DFT results

1. K2TlPaS4 [P2/m]: HSE06 calculated band gap 1.96 eV
2. MgNiGe₂O₆ [P2₁/c, monoclinic]: HSE06 calculated band gap 4.20 eV
3. Sr₅Pt₄ [Pnma, orthorhombic]: r2SCAN calculated band gap 0.00 eV
4. FeGa₂F₉ [P3̄m1, trigonal]: HSE06 calculated band gap 5.36 eV
5. Cu₃SnBr₂F₆ [C2/m, monoclinic]: HSE06 calculated band gap 0.31 eV
6. NbPt₄Be₃ [P4/mmm, tetragonal]: r2SCAN calculated band gap 0.00 eV
7. BiCuO(AsO₄) [P1̄, triclinic]: HSE06 calculated band gap 3.87 eV
8. Mg₃Mn₄O₇ [Immm, orthorhombic]: HSE06 calculated band gap 3.32 eV